With DFT (PBE), we obtain for AuPdPtSn (space group F-43m) a density of 14.65 g/cm³, a mean distance to the nearest neighbour of 2.832 Å, a lattice constant a of 6.541 Å and a mean distance from the Pd site to its 8 nearest neighbours of 2.832 Å.